With GW (G₀W₀@PBEsol), we obtain for B1 MgS a theoretical VBM–CBM gap of 4.3 eV. Calculations on a freestanding sheet of BiSbSeTe₂ with r²SCAN+D3(BJ) yield a theoretical VBM–CBM gap of 1.0 eV. Calculations on Al₄PSbAs₂ [I4̄] (biaxially strained by +1.6% in the (001) plane) with PBE0 yield a theoretical VBM–CBM gap of 2.3 eV. Calculations on La2Ag2Ti3O10 [I4/mmm] (at 2.5 GPa) with SCAN yield a theoretical VBM–CBM gap of 1.6 eV. Calculations on GeSc₂Se₂Te₂ [I4̄m2] (biaxially strained by -1.6% in the (001) plane) with GGA-PBEsol yield a theoretical VBM–CBM gap of 0.0 eV. Calculations on BaCaF₂Cl₂ [R3̄m] (under 4 GPa pressure) with HSE06@PBE yield a theoretical VBM–CBM gap of 5.3 eV. With GFN1-xTB (tight binding), we obtain for a sheet of NbMoSe4 a theoretical VBM–CBM gap of 0.0 eV. With HSE, we obtain for a freestanding sheet of Zr₂P₂ClBr (both in-plane lattice constants changed by +1%) (remark: doubtful: the step to a band edge, which was taken from another method's bands, may not hold here) a theoretical VBM–CBM gap of 0.8 eV. Calculations on ScAuSi [P6̄m2] with LDA yield a theoretical VBM–CBM gap of 0.0 eV. With GGA-PBE, we obtain for NaAgSc2Te2Se2 [P4/mmm] (+5.4% shear strain between [110] and [001]) a theoretical VBM–CBM gap of 0.0 eV. Experimentally, unstrained BN (hexagonal, P63/mmc) has a band gap of 6.4 eV (approximate). Calculations on hexagonal BN (biaxially strained by +2% in the (0001) plane) with LDA yield a theoretical VBM–CBM gap of 3.2 eV. With WC, we obtain for In₃Ga₂P₂As₃ [R3m] (biaxially strained by +0.5% in the (0001) plane) a theoretical VBM–CBM gap of 0.0 eV.